DFT results

BiIn₂GaO₆ (R3) by vdW-DF-cx → average electron effective mass 1.10 mₑ